Crystal; Case; Functional; Remark; Initial-state In 1s binding-energy shift (relative to its element's mean in the defect-free film) [eV]; Initial-state In 1s binding-energy shift (relative to the same atom without the defect) [eV]
amorphous InGaZnO4 of low density (5.24 g/cm³); "In atom (bonded to 5 O; 3.72 Å from the defect) at an O vacancy (charge 0; the missing O was bonded to 1 In, 1 Ga and 1 Zn; nearest metals In at 1.4 Å, Ga at 1.4 Å, Zn at 2.6 Å, Zn at 3.4 Å and Zn at 3.5 Å)"; r2SCAN; "not checked against measurements; a learned potential made the glass; with the core hole its sign may differ"; -0.24; -0.01